## BaSr2Ru3O9 in P4/mmm
MACE-MPA-0 (machine-learned potential) results
E_form: -1.88 eV atom⁻¹

## Ba2Hf7Se16 in R-3
DFT-PBEsol results
E_form: -1.38 eV atom⁻¹

## LuZn3PAs2 in P-6m2
DFT (LDA) results
E_form: -0.28 eV atom⁻¹

## KCdLuH6 in P3m1
PBE+D4 results
remark: doubtful: it includes the strain energy of another functional's geometry
E_form: -0.08 eV atom⁻¹